First-principles data

ωB97M-V/SMD//B3LYP-D4 with no outer waters run on [Zn(C10H8N2)(H2O)4]²⁺ in aqueous solution, octahedral, singlet, ligand bound by 2 ring N; ligand, in any protonation state: 2,2′-bipyridine finished: partial charge on Zn from IAO population analysis = 1.55 e, intrinsic atomic orbital charge on the 2,2′-bipyridine ligand = 0.19 e, mean IAO partial charge on the H₂O ligands = 0.07 e, IAO partial charge of the most positively charged hydrogen atom = 0.433 e